Calculated properties

ZrS2 (zirconium sulfide) (space group P6_3mc, No. 186), uniaxial [11-20] strain of +1%; MGGAC; calculated minimum direct energy gap: 2.173 eV
Sr2ScBiO6 (strontium scandium bismuth oxide) (space group R-3, No. 148); optPBE-vdW; calculated minimum direct energy gap: 1.871 eV
CdMg7S5Se3 (space group P3m1); HSE06; calculated minimum direct energy gap: 3.335 eV
TlPbGaBr6 (thallium lead gallium bromide) (space group P3, No. 143); r2SCANh; calculated minimum direct energy gap: 3.341 eV
SiSe2 (space group Ibam, No. 72), P = 4 GPa; QSGW; calculated minimum direct energy gap: 3.405 eV
LuAlO3 (lutetium aluminum oxide) (space group P2_1/m, No. 11); TASK; calculated minimum direct energy gap: 6.652 eV
K2NbO3F (space group I4mm, No. 107); DSH; calculated minimum direct energy gap: 5.792 eV
HgAl2SeTe3 (space group P1, No. 1); HSE06; calculated minimum direct energy gap: 1.968 eV
Rb2HfClBr5 (space group I4mm); HSE06; calculated minimum direct energy gap: 4.334 eV
CsCa4As3 (cesium calcium arsenide) (space group P4/mmm, No. 123); PBEsol; calculated minimum direct energy gap: 0.664 eV
K2Mg3SiP4 (space group C222, No. 21); PBEsol; calculated minimum direct energy gap: 1.637 eV
Mg2ZnCdSe4 (magnesium zinc cadmium selenide) (space group Cm, No. 8), (010) plane strained biaxially by +1%; LDA; calculated minimum direct energy gap: 1.272 eV
HfRuTe (hafnium ruthenium telluride) (space group F-43m, No. 216); HSE06; calculated minimum direct energy gap: 0.787 eV
GaAl4As5 (gallium aluminum arsenide) (space group R3m, No. 160); HSE06; calculated minimum direct energy gap: 2.167 eV
HgZn2Te3 (mercury zinc telluride) (space group P3m1, No. 156); HSE06; calculated minimum direct energy gap: 1.067 eV
Mg2Cd3S5 (space group R-3m), on the lattice of Mg2Pb3S5; HSE06; calculated minimum direct energy gap: 1.768 eV
GaAl2PAs2 (space group I-4m2), +2% uniaxial strain along [001]; HSE06; calculated minimum direct energy gap: 2.258 eV
NaGaIn2Cl6 (sodium gallium indium chloride) (space group R-3, No. 148); r2SCAN; calculated minimum direct energy gap: 3.340 eV
MgCd3S3Se (space group P3m1, No. 156); SCAN0; calculated minimum direct energy gap: 2.900 eV
hexagonal diamond Si, (10-10) plane strained biaxially by +1.5%; GW (G₀W₀@r2SCAN); calculated minimum direct energy gap: 1.727 eV [observed: unstrained Si (Fd-3m): smallest direct gap = 3.4 eV (298 K, at Γ)]
Al3P2As (space group Pmn2_1, No. 31); HISS; calculated minimum direct energy gap: 2.291 eV
CuAgCdGeS2Te2 (space group C2, No. 5), constrained to the CuAgCdSiS2Te2 lattice; HISS; calculated minimum direct energy gap: 1.205 eV
AsOBr (space group P4/nmm, No. 129); vdW-DF-cx; calculated minimum direct energy gap: 1.649 eV
CsRbMg2As2 (cesium rubidium magnesium arsenide) (space group P4mm, No. 99), constrained to the CsRbMg2P2 lattice; LDA (VWN); calculated minimum direct energy gap: 1.164 eV